{"compound": "hexagonal gallium nitride", "system": "manganese-beryllium pair (Mn_Ga–Be_Ga), charge +1, Cs symmetry", "method": "HSE06 at r2SCAN's lattice", "mean Be–N distance (defect Be to 3 N neighbours) [Å]": 1.736}